Calculated properties

With r2SCAN, we obtain for ZnY2O2 (space group I4/mmm, No. 139) a compression modulus of 77 GPa.